IrSi (Pnma), Br trapped at a vacancy of Si, Br next to 6 Ir and 4 Si / r²SCAN / minimum Br-Ir distance 2.57 Å / minimum Br-Si distance 2.91 Å / Br–vacancy distance (vacancy on the nearest ideal Si site) 0.11 Å